Calculated properties

| compound | symmetry | case | theory | substitution energy [eV] |
|---|---|---|---|---|
| LuCuO2 | P63/mmc | Hf substituting for Lu, 1 in 8 | r²SCAN+D3(BJ)-ATM | 2.14 |